Simulation summary

According to HSE06 on r²SCAN+rVV10 geometries, rutile TiO2 with 2 Sc for Ti and 1 O vacancy in 8 formula units (lowest arrangement found, (101) film clamped to the lattice of SnO2, space group P1) (remark: not checked against measurements) has a theoretical band gap of 3.9 eV.

At the LAK on r²SCAN geometries level, a Ga atom (bonded to 4 O at 1.82 to 1.87 Å) in amorphous indium gallium zinc oxide with an atomic ratio of In:Ga:Zn = 2:2:1 (quenched sample no. 2, free of defects) (remark: such values missed their lab check; a learned potential made the glass) shows a quadrupole coupling C_Q of ⁷¹Ga of -15.0 MHz.

At the HSE level, copper substituting for hafnium (CuHf) in monoclinic hafnium dioxide (charge 0, spin 1/2, about C1 symmetry, nucleus: O with 3 Hf at 2.06 to 2.16 Å and 1 O at 2.35 Å, 2.35 Å from the atom with the most spin) (remark: a lower, rearranged state exists) shows a principal ¹⁷O hyperfine value (smallest in size) of -4.42 MHz, a principal ¹⁷O hyperfine value (middle in size) of -5.16 MHz, a principal ¹⁷O hyperfine value (largest in size) of -97.9 MHz and a core-polarization part of the isotropic ¹⁷O hyperfine coupling of 26.3 MHz.

According to ωB97X-D3(BJ), the transition state of the gas-phase reaction HfCp2Cl2 + Si(OH)2(OSiH3)2 → Hf(OSi(OH)(OSiH3)2)Cp2Cl + HCl (singlet path; second reactant: a molecular model of a geminal silanol; surface modeled: silica) has a H-Cl distance (forming bond) of 1.64 Å and a H-Cl Mayer bond order (forming bond) of 0.44.

At the LAK ΔSCF on r²SCAN geometries level, an O atom (neighbours Ga at 1.83 Å (which has 4 O), In at 2.18 Å (6 O), In at 2.21 Å (6 O); 3.71 Å from the defect) at an O vacancy holding one H (charge -1; as H on metal; the missing O was bonded to 1 In and 2 Ga; nearest metals Ga at 1.5 Å, Zn at 1.6 Å, Zn at 2.3 Å, Ga at 2.5 Å and Ga at 3.0 Å) in amorphous InGaZnO4 (a-InGaZnO4) (remark: not checked against measurements; a learned potential made the glass; metals trap two of the electrons, and in HSE06 such forms are almost never as stable as charge +1; without the cell's charged background, about 0.2 eV higher per unit of positive charge) shows a core-level O 1s binding-energy shift (relative to its element's mean in the defect-free film) of -0.08 eV.

At the HSE level, Al on C's site in 4H-SiC [P63mc] (in its lowest form at each charge) (remark: the same atoms are lower as another defect; its two charges lie on unlike sites or axes; it may have changed its form; not checked against measurements) shows a transition level above the valence band top at -1% strain under uniaxial stress along [100] in the most favourable orientation (0/-1) of 1.918 eV.

At the scalar-relativistic CCSD(T) level, an isolated Cl⁰–Sr⁰ atom pair (head-on impact, CM-frame energies, lowest electronic state obtained) (remark: not checked against measurements) shows a distance of closest approach (at 1 eV) of 1.902 Å, a distance of closest approach (at 3 eV) of 1.823 Å, a distance of closest approach (at 10 eV) of 1.643 Å, a distance of closest approach (at 30 eV) of 1.388 Å, a distance of closest approach (at 100 eV) of 1.069 Å and a distance of closest approach (at 300 eV) of 0.795 Å.

At the PBE0-D3(BJ) level, the gas-phase reaction LaF3 → LaF2 + F (remark: not checked against measurements) shows a bond dissociation enthalpy at 298 K of 635.7 kJ/mol and a reaction entropy at 298 K and 1 bar of 130 J/(mol K).

At the r²SCAN level, an O atom (bonded to 2 Ga and 1 Zn at 1.84 to 2.06 Å) in amorphous indium gallium zinc oxide with an atomic ratio of In:Ga:Zn = 1:2:1 (quenched sample no. 2, free of defects) (remark: such values missed their lab check; a learned potential made the glass) shows a quadrupole coupling C_Q of ¹⁷O of 4.38 MHz and a field-gradient asymmetry η of 0.37.

At the ωB97M-V//ωB97X-D3(BJ) level, gaseous AuBr (name: gold monobromide) (remark: not checked against measurements) shows a vertical electron affinity of 1.89 eV, an adiabatic electron affinity of 2.02 eV and an anion vertical detachment energy of 2.20 eV.

At the scalar-relativistic r²SCAN level, an isolated neutral Mg–Mg atom pair (minimum-energy electronic state among those found) shows an energy of the next electron configuration found above the lowest (1.2 Å apart) of 0.09 eV, an energy of the next electron configuration found above the lowest (1.3 Å apart) of 0.02 eV, an energy of the next electron configuration found above the lowest (1.4 Å apart) of 0.07 eV, an energy of the next electron configuration found above the lowest (1.5 Å apart) of 0.19 eV, an energy of the next electron configuration found above the lowest (1.6 Å apart) of 0.34 eV and an energy of the next electron configuration found above the lowest (1.8 Å apart) of 0.59 eV.

According to PBE0-D3(BJ)//ωB97X-D3(BJ), the gas-phase dissociative electron attachment e⁻ + SiMe2(nBu) → SiMe2⁻ + nBu (remark: not checked against measurements) has a thermochemical threshold energy at 0 K of 2.11 eV.

According to PBEsol ΔSCF on r²SCAN+rVV10 geometries, a Hf atom (bonded to 3 N and C, and to Ru and Al of the surface) of intact adsorbed HfCp(NMe2)3 on clean (110)-oriented RuAl surface (adsorbate coverage of 1.00 per nm²) (remark: its lab check passed, but had no case like this; partly dissociated, with a bond stretched by over 18%; its calibration, in a metal, may not carry over; at best metastable, as a reacted form is lower; less sure for a transition metal in a compound) has a core-level Hf 4f7/2 binding energy (from the Fermi level, calibrated to one measured line) of 14.72 eV.

At the PBEsol ΔSCF on r²SCAN+rVV10 geometries level, an N atom (in a molecule with no bond to the surface; bonded to 3 C; accepting an H bond from O) of intact adsorbed NMe3 on amorphous SiO2 surface at a coverage of 4.1 OH per nm² (adsorbate coverage of 0.69 per nm²) (remark: its lab check passed, but had no case like this; one small patch, and a learned potential made the glass; the surface is metastable, as it has a lower form; at best metastable, as a reacted form is lower) shows a core-level N 1s binding energy (from the vacuum level of the adsorbate-free surface, calibrated to one measured line) of 406.04 eV.

According to LAK + Landauer transport, a C11b MoSi2 bicrystal with Mo-for-Si substitution at its (112)[1-10] symmetric tilt boundary (solute coverage of 1.22 nm⁻²) (remark: the same calculation in r2SCAN missed its lab check on pure metals' clean boundaries; may not be converged; sensitive to the cell, as the crystal has few channels) has a specific resistance added to the clean boundary's of -4.3 fΩ m², a specific resistance of 12.0 fΩ m², a mean electron reflection probability of 58.3 % and a Landauer conductance per area of 0.04847 ×10¹⁵ S/m².

According to ωB97M(2)//PBE0-D3(BJ), the gas-phase reaction NbF5(NCMe) → NbF5 + MeCN (NCMe: acetonitrile) (remark: not checked against measurements) has a bond dissociation enthalpy at 298 K of 83.2 kJ/mol.